First-principles data

* Sc6InN7 (space group R-3m), neutral Sc vacancy (site 1 of 3), 42-atom cell: PBEsol (remark: doubtful: the moment doesn't fit the electron count, so bands are partly filled on this k-mesh) net spin moment of the cell 1.13 μB, largest spin moment on one atom 0.113 μB
* ordered In0.75Ga0.25Se (space group P3m1), gallium-site tin (Sn_Ga), 1 out of 4: PBEsol+D3(BJ)+U (remark: doubtful: the moment doesn't fit the electron count, so bands are partly filled on this k-mesh) net spin moment of the cell 0.555 μB, largest spin moment on one atom 0.098 μB
* GeSi11 (space group P3m1), germanium-site indium (In_Ge), 1 out of 4: PBE (remark: doubtful: the moment doesn't fit the electron count, so bands are partly filled on this k-mesh) net spin moment of the cell 0.555 μB, largest spin moment on one atom 0.103 μB
* PbSiC2 (space group P3m1), silicon-site gallium (Ga_Si) (site 2 of 3), 1 out of 9: HSE06 (remark: doubtful) net spin moment of the cell 0.000 μB, largest spin moment on one atom 0.063 μB
* YNbO4 (space group P2/c), neutral Nb vacancy, 24-atom cell: PBE net spin moment of the cell 5 μB, largest spin moment on one atom 0.911 μB
* ordered In0.5Ga0.5Se, indium-site cadmium (Cd_In) in a sheet, 1 out of 9: PBE (remark: doubtful) net spin moment of the cell 0.500 μB, largest spin moment on one atom 0.053 μB
* anhydrite (CaSO4) (space group Cmcm), Y substituting for Ca, 25% Y: PBEsol net spin moment of the cell 0.919 μB
* HfGeO4 (space group Cmmm), Bi substituting for Ge, 1 in 4: PBE (remark: doubtful) net spin moment of the cell 0.259 μB, largest spin moment on one atom 0.052 μB
* RbMnSb (space group P4/nmm), neutral H interstitial, under -1.5% of biaxial strain in the (001) plane (on the ordered crystal's own axes), 24-atom cell: r²SCAN+rVV10 net spin moment of the cell 1 μB, largest spin moment on one atom 4.109 μB
* ordered Sn0.75Ge0.25O2 (space group Pmmm), neutral tin vacancy defect (Vac_Sn) (site 2 of 3), 24 atoms per supercell: r²SCAN+rVV10 net spin moment of the cell 3.998 μB, largest spin moment on one atom 0.528 μB
* HfGe2SiO8 (space group P2), neutral germanium vacancy defect (Vac_Ge) (site 2 of 2), 24 atoms per supercell: RPBE net spin moment of the cell 4 μB, largest spin moment on one atom 0.695 μB
* BeZnO2 (space group P3m1), Bi substituting for Zn (site 1 of 3), 1 in 12: HSE06 (remark: doubtful) net spin moment of the cell 0.500 μB, largest spin moment on one atom 0.131 μB